* gaseous SiHMe2Cl, name: chlorodimethylsilane: ωB97M-V//ωB97X-D3(BJ) Cl 3p contribution to the hole orbital after ionisation without geometry relaxation 44 %, C 2p contribution to the hole orbital after ionisation without geometry relaxation 42 %, Si 3p contribution to the hole orbital after ionisation without geometry relaxation 5 %, H 1s contribution to the hole orbital after ionisation without geometry relaxation 4 %, r.m.s. radius of the orbital that loses an electron on vertical ionisation 2.0 Å
* gaseous SbCl2(OMe), name: dichloro(methoxo)antimony: ωB97M-V//ωB97X-D3(BJ) Cl 3p contribution to the hole orbital after ionisation without geometry relaxation 44 %, Sb 5p contribution to the hole orbital after ionisation without geometry relaxation 25 %, Sb 5s contribution to the hole orbital after ionisation without geometry relaxation 18 %, O 2p contribution to the hole orbital after ionisation without geometry relaxation 7 %, r.m.s. radius of the orbital that loses an electron on vertical ionisation 2.1 Å
* gaseous NiCl2(OH2), name: aquadichloronickel: ωB97M-V//ωB97X-D3(BJ) Cl 3p contribution to the hole orbital after ionisation without geometry relaxation 77 %, Ni 3d contribution to the hole orbital after ionisation without geometry relaxation 23 %, r.m.s. radius of the orbital that loses an electron on vertical ionisation 2.1 Å
* gaseous GeCl2(py), name: dichloro(pyridine)germanium: ωB97M-V//ωB97X-D3(BJ) Cl 3p contribution to the hole orbital after ionisation without geometry relaxation 40 %, Ge 4s contribution to the hole orbital after ionisation without geometry relaxation 28 %, Ge 4p contribution to the hole orbital after ionisation without geometry relaxation 24 %, r.m.s. radius of the orbital that loses an electron on vertical ionisation 2.0 Å
* gaseous MoMeCl5, name: pentachloro(methyl)molybdenum: ωB97M-V//ωB97X-D3(BJ) Cl 3p contribution to the hole orbital after ionisation without geometry relaxation 79 %, Mo 4d contribution to the hole orbital after ionisation without geometry relaxation 10 %, C 2p contribution to the hole orbital after ionisation without geometry relaxation 7 %, r.m.s. radius of the orbital that loses an electron on vertical ionisation 1.9 Å
* gaseous BF2Cl, name: chlorodifluoroborane: ωB97M-V//ωB97X-D3(BJ) Cl 3p contribution to the hole orbital after ionisation without geometry relaxation 90 %, F 2p contribution to the hole orbital after ionisation without geometry relaxation 7 %, r.m.s. radius of the orbital that loses an electron on vertical ionisation 1.3 Å
* gaseous TiCl4, name: titanium tetrachloride: ωB97M-V//ωB97X-D3(BJ) Cl 3p contribution to the hole orbital after ionisation without geometry relaxation 100 %, r.m.s. radius of the orbital that loses an electron on vertical ionisation 2.3 Å
* gaseous GeCl2(OH2), name: aquadichlorogermanium: ωB97M-V//ωB97X-D3(BJ) Cl 3p contribution to the hole orbital after ionisation without geometry relaxation 50 %, Ge 4s contribution to the hole orbital after ionisation without geometry relaxation 27 %, Ge 4p contribution to the hole orbital after ionisation without geometry relaxation 20 %, r.m.s. radius of the orbital that loses an electron on vertical ionisation 2.0 Å
* gaseous SbCl3(NH3), name: amminetrichloroantimony: ωB97M-V//ωB97X-D3(BJ) Cl 3p contribution to the hole orbital after ionisation without geometry relaxation 46 %, Sb 5s contribution to the hole orbital after ionisation without geometry relaxation 20 %, Sb 5p contribution to the hole orbital after ionisation without geometry relaxation 19 %, N 2p contribution to the hole orbital after ionisation without geometry relaxation 11 %, r.m.s. radius of the orbital that loses an electron on vertical ionisation 2.2 Å
* gaseous GaCl3(C2H4), name: trichloro(ethylene)gallium: ωB97M-V//ωB97X-D3(BJ) Cl 3p contribution to the hole orbital after ionisation without geometry relaxation 53 %, C 2p contribution to the hole orbital after ionisation without geometry relaxation 43 %, r.m.s. radius of the orbital that loses an electron on vertical ionisation 2.4 Å
* gaseous ZrCl3(OCH2CF3), name: trichloro(2,2,2-trifluoroethoxo)zirconium: ωB97M-V//ωB97X-D3(BJ) Cl 3p contribution to the hole orbital after ionisation without geometry relaxation 50 %, O 2p contribution to the hole orbital after ionisation without geometry relaxation 38 %, H 1s contribution to the hole orbital after ionisation without geometry relaxation 7 %, r.m.s. radius of the orbital that loses an electron on vertical ionisation 2.4 Å
* gaseous AlCl(OH)2, name: chlorodihydroxoaluminium: ωB97M-V//ωB97X-D3(BJ) Cl 3p contribution to the hole orbital after ionisation without geometry relaxation 60 %, O 2p contribution to the hole orbital after ionisation without geometry relaxation 38 %, r.m.s. radius of the orbital that loses an electron on vertical ionisation 2.0 Å
* gaseous MoCl5(NCO), name: pentachloro(isocyanato)molybdenum: ωB97M-V//ωB97X-D3(BJ) Cl 3p contribution to the hole orbital after ionisation without geometry relaxation 93 %, N 2p contribution to the hole orbital after ionisation without geometry relaxation 5 %, r.m.s. radius of the orbital that loses an electron on vertical ionisation 2.0 Å
* gaseous AlCl3, name: aluminium trichloride: ωB97M-V//ωB97X-D3(BJ) Cl 3p contribution to the hole orbital after ionisation without geometry relaxation 100 %, r.m.s. radius of the orbital that loses an electron on vertical ionisation 2.3 Å
* gaseous HfCl3(OCH2CF3), name: trichloro(2,2,2-trifluoroethoxo)hafnium: ωB97M-V//ωB97X-D3(BJ) Cl 3p contribution to the hole orbital after ionisation without geometry relaxation 49 %, O 2p contribution to the hole orbital after ionisation without geometry relaxation 39 %, H 1s contribution to the hole orbital after ionisation without geometry relaxation 7 %, r.m.s. radius of the orbital that loses an electron on vertical ionisation 2.4 Å
* gaseous WOCl4, name: tetrachlorooxotungsten: ωB97M-V//ωB97X-D3(BJ) Cl 3p contribution to the hole orbital after ionisation without geometry relaxation 100 %, r.m.s. radius of the orbital that loses an electron on vertical ionisation 2.5 Å
* gaseous TiCl4(PMe3), name: tetrachloro(trimethylphosphine)titanium: ωB97M-V//ωB97X-D3(BJ) Cl 3p contribution to the hole orbital after ionisation without geometry relaxation 38 %, P 3p contribution to the hole orbital after ionisation without geometry relaxation 35 %, C 2p contribution to the hole orbital after ionisation without geometry relaxation 7 %, Ti 3d contribution to the hole orbital after ionisation without geometry relaxation 7 %, P 3s contribution to the hole orbital after ionisation without geometry relaxation 6 %, H 1s contribution to the hole orbital after ionisation without geometry relaxation 5 %
* gaseous InCl3(thf), name: trichloro(tetrahydrofuran)indium: ωB97M-V//ωB97X-D3(BJ) Cl 3p contribution to the hole orbital after ionisation without geometry relaxation 93 %, r.m.s. radius of the orbital that loses an electron on vertical ionisation 2.3 Å